First-principles data

bare amorphous InGaZnO4, surface Zn atom (bonded to 3 O, and to C of the adsorbate; 1.6 Å below the adsorbate-free surface's top heavy atom) beside intact adsorbed GaMe3, coverage 0.86 per nm² by PBEsol ΔSCF on r²SCAN+rVV10 geometries (remark: its lab check passed, but had no case like this; one small patch, and a learned potential made the glass; its calibration, in a metal, may not carry over; at best metastable, as a reacted form is lower) → BE(Zn 2p3/2) relative to E$_{vac}$ of the surface prior to adsorption (single-line experimental calibration) 1027.30 eV